DFT results

Q: What does rev-vdW-DF2 give for the reaction Ru(Me-amd)2* + H* → Ru(Me-amd)* + HMe-amd* on Al-terminated RuAl(100) (HMe-amd: N,N'-dimethylacetamidine, Me-amd: N,N'-dimethylacetamidinate) (remark: this method puts whole depositions too far uphill)?
A: The reaction energy E_rxn, non-interacting separate adsorbates is 0.66 eV.

Q: What does optB88-vdW//rev-vdW-DF2 give for the reaction Zn(Me-amd)* → Zn* + Me-amd* on Ni(111) (Me-amd: N,N'-dimethylacetamidinate) (remark: this method puts whole depositions too far uphill)?
A: The reaction energy E_rxn, non-interacting separate adsorbates is -0.36 eV.

Q: What does RPBE//rev-vdW-DF2 give for Ta(CH3NCH2)* dissociation to Ta* + CH3NCH2* over Al-terminated Al3Ta(110) (remark: this method puts whole depositions too far uphill)?
A: The reaction energy E_rxn, non-interacting separate adsorbates is 1.18 eV.

Q: What does RPBE//r2SCAN+rVV10 give for the etch step F2(g) → F (on a further Si and a further Si) + F (on the site's own Si), with the surface's Si-Si and Si-Ge parted (the first reaction of F2 near the Si-Ge back bond of (*Ge)2(*GeH)SiH; Ge in place of three of the site's Si neighbours) on (2×1) Si(100) with H on every dimer atom, one each (1.18 nm² cell) (remark: not checked against measurements)?
A: The ΔE_rxn (separated reactants → product) is -4.86 eV.